1. PdGa intermetallic (P2<sub>1</sub>3): OFR2 density of states within about 0.4 eV of the Fermi energy 0.289 states/eV per atom
2. LaCoRhPt<sub>3</sub> intermetallic (Imma): r2SCAN (remark: not the ground state) density of states within about 0.4 eV of the Fermi energy 0.760 states/eV per atom, DOS spin polarization near E<sub>F</sub> -19.31 %, Voigt–Reuss–Hill shear modulus 49.61 GPa, E<sub>VRH</sub> 135.4 GPa, largest local spin magnetic moment μ<sub>spin</sub> 2.189 μ_B, energy of mixing ΔE<sub>mix</sub> (reference states: LaRh<sub>2</sub>Pt<sub>3</sub> and LaCo<sub>2</sub>Pt<sub>3</sub>, both in space group Cmmm) 20.85 meV/atom